| crystal | symmetry | theory | remark | formation enthalpy [eV/atom] |
|---|---|---|---|---|
| ordered CsNa0.5Li0.5ZnO2 | Cm, no. 8 | AM05 | - | -1.4 |
| In1 Sc3 Se1 Te5 | R3m, no. 160 | LDA | - | -1.0 |
| Hf1 Se2 Sn1 Te2 | Pm, no. 6 | rVV10 | - | -0.6 |
| Al2 As5 B1 Ga2 | R3m, no. 160 | optB88-vdW | doubtful: it includes the strain energy of another functional's geometry | -0.3 |
| Ga4 In2 La2 Pd1 Pt1 | C222, no. 21 | PBEsol | - | -0.7 |
| Ta1 W3 | Immm, no. 71 | OFR2 | - | -0.1 |
| Cu3 Sn2 | C2/m, no. 12 | r2SCAN | - | 0.2 |
| KSbO2 | C2/c | r2SCAN | - | -1.7 |
| Al4 Si1 Zn1 | I4_1/amd, no. 141 | LDA | doubtful: it includes the strain energy of another functional's geometry | 0.1 |
| LaRuZnB2 | I-4m2 | PET-OMat-S (machine-learned potential) | - | -0.1 |
| Ba1 Cu2 La1 Sb2 | P-3m1, no. 164 | r2SCAN | - | -0.9 |
| Ag1 Cu2 | Immm, no. 71 | HSE06 | doubtful: it includes the strain energy of another functional's geometry | 0.1 |